compound, space group, system, theory, remark, result
rh-indium(III) oxide, -, -, PBE, doubtful, harmonic mean of the directional hole effective masses 1.666 mₑ
Pb2AlTaO6, #225, -, PBEsol, -, harmonic mean of the directional hole effective masses 0.431 mₑ; G_Hill 97.74 GPa; modulus of elasticity (Hill average) 250.0 GPa; second-order elastic constant C11 297.7 GPa; second-order elastic constant C12 133.8 GPa; second-order elastic constant C44 110.0 GPa
MgZnSnO4, #74, -, PW91, doubtful, harmonic mean of the directional hole effective masses 2.233 mₑ
sulvanite copper niobium selenide, #215, -, PBEsol, -, harmonic mean of the directional hole effective masses 0.581 mₑ
boron nitride, #42, -, rev-vdW-DF2, -, harmonic mean of the directional hole effective masses 0.927 mₑ
Sr3CaSe4, #221, -, LDA, -, harmonic mean of the directional hole effective masses 0.361 mₑ
Cs2MnH3F3, #42, -, PBEsol, -, harmonic mean of the directional hole effective masses 2.703 mₑ
SnBiSbTe4, #166, -, optB86b-vdW, -, harmonic mean of the directional hole effective masses 0.163 mₑ
CsK3Se2S4, #8, -, PBEsol, -, harmonic mean of the directional hole effective masses 1.717 mₑ; mixing energy relative to CsK3Se6 and CsK3S6 in the Cm structure -2.911 meV atom⁻¹
Ge2Se3S, #5, -, r2SCAN+D3(BJ), -, harmonic mean of the directional hole effective masses 0.480 mₑ
Lu2VAsO8, #119, -, r2SCAN, -, harmonic mean of the directional hole effective masses 5.653 mₑ; G_Hill 63.12 GPa; modulus of elasticity (Hill average) 166.2 GPa; maximum phonon frequency at Γ (simulation cell) 919.0 cm-1; mixing energy relative to LuAsO4 and LuVO4 in the I41/amd structure 0.189 meV atom⁻¹; Poisson's ratio (Hill) 0.317
InAlGa2O6, #146, -, PBE, -, harmonic mean of the directional hole effective masses 1.673 mₑ; mixing energy relative to InGa3O6 and InAl3O6 in the R3 structure -1.268 meV atom⁻¹
Sc2In2AlN5, #12, -, PBEsol, -, harmonic mean of the directional hole effective masses 0.713 mₑ
In3GaTe2Se2, Cm, "sheet, 2 layers", PBE+D3(BJ), -, harmonic mean of the directional hole effective masses 1.698 mₑ
zinc-blende aluminum phosphide, -, -, PBE, -, harmonic mean of the directional hole effective masses 0.348 mₑ
SrCaAu4O8, #82, -, PBEsol, doubtful, harmonic mean of the directional hole effective masses 3.554 mₑ
Lu2TaNbO8, #3, -, PBEsol, -, harmonic mean of the directional hole effective masses 2.132 mₑ
KLi4TaO5, #2, -, LDA, -, harmonic mean of the directional hole effective masses 2.002 mₑ
CuI, P3m1, "sheet, 3 layers", LDA, -, harmonic mean of the directional hole effective masses 0.418 mₑ
PbCdSSe, #156, -, rVV10, -, harmonic mean of the directional hole effective masses 0.495 mₑ
SnPt2S2Se4, #5, "two-dimensional (2D) nanosheet, 2 layers", rev-vdW-DF2, doubtful, harmonic mean of the directional hole effective masses 1.149 mₑ
WMoS3Se, Cm, "sheet, 2 layers", r2SCAN, -, harmonic mean of the directional hole effective masses 1.023 mₑ
Li4CdP2, #166, -, PBE+D3(BJ), -, harmonic mean of the directional hole effective masses 0.641 mₑ
TaReS4, #6, -, LDA, -, harmonic mean of the directional hole effective masses 0.678 mₑ